Task: estimate the ωB97X-D3(BJ) result for the reactant-side complex (gas-phase protolysis, Ga(NH2)F2 + NH3 → Ga(NH2)2F + HF) (multiplicity: singlet).
Answer: ΔS with respect to the free reactants at 298 K and 1 bar -137.9 J/(mol K) and net charge of the first reactant fragment from Hirshfeld population analysis -0.33 e

Q: What does ωB97X-D3(BJ) give for the product complex of the gas-phase reaction Zr(N(CH3)2)4 + SiH4 → Zr(N(CH3)2)3(SiH3) + HN(CH3)2 (silylation) (multiplicity: singlet)?
A: The ΔS with respect to the free reactants at 298 K and 1 bar is -145.1 J/(mol K) and the net charge of the first reactant fragment from Hirshfeld population analysis is 0.16 e.

Task: estimate the ωB97X-D3(BJ) result for an intermediate of the gas-phase ligand exchange Rh(C2H5)2Cl + Zn(C2H5)2 → Rh(C2H5)3 + Zn(C2H5)Cl (singlet, with both the old and the new bonds, off the path).
Answer: ΔS with respect to the free reactants at 298 K and 1 bar -211.7 J/(mol K), Rh–Zn bond length (additional bond between the reactants) 2.55 Å, bond order (Mayer) of the additional Rh···Zn bonding interaction between the reactants 0.15, Rh–C bond length (additional bond between the reactants) 2.51 Å, bond order (Mayer) of the additional Rh···C bonding interaction between the reactants 0.17 and Rh–H bond length (additional bond between the reactants) 2.03 Å